Simulation summary

Task: estimate the DFT (r2SCAN) result for Pb4Cd2Te5Se (C2/m, No. 12) (remark: doubtful: the cell and its end members may not have kept one structure).
Answer: excess enthalpy over a mechanical mixture of Immm Pb2CdSe3 and Immm Pb2CdTe3 6.853 meV per atom